{"formula": "the reaction Ti(N(CH3)2)2Cl* + Al(CH3)3Cl* → Ti(N(CH3)2)2(CH3)Cl* + Al(CH3)2Cl* on Al-terminated γ-TiAl(110)", "xc": "r²SCAN+rVV10//rev-vdW-DF2", "remark": "this method puts whole depositions too far uphill; the slab's lower magnetic state isn't used", "reaction energy E_rxn, non-interacting separate adsorbates [eV]": -0.63}